First-principles data

formula; space group; case; method; volume per atom [Å³ per atom]
ScPtAuCu; #47; -; DFT (r2SCAN); 16
AgSnSb; #156; +1% biaxial strain parallel to (0001); vdW-DF2; 30
CsRbIn2Br4; P1; -; DFT (r2SCAN); 41
Sr₃Ga₃Ge₂TaO₁₄; #150; +3% biaxial strain parallel to (0001); r2SCAN+D3(BJ); 14